Calculated properties

F/Mo(100) at a coverage of 10.1 atoms/nm², recoil ejection of F from the surface, single trajectory, topmost F bonded to 2 Mo atoms of the slab and given 5.968 eV of kinetic energy along the outward normal, 0.79 nm² supercell, T = 0 K by r2SCAN molecular dynamics => kinetic energy of the F along the normal (at 7.12 fs) 4.96 eV, kinetic energy of the F along the normal (at 15.32 fs) 3.41 eV, kinetic energy of the F along the normal (at 23.57 fs) 2.34 eV, kinetic energy of the F along the normal (at 35.72 fs) 1.56 eV, kinetic energy of the F along the normal (at 50.2 fs) 1.17 eV, kinetic energy of the F along the normal (at 63.61 fs) 1.03 eV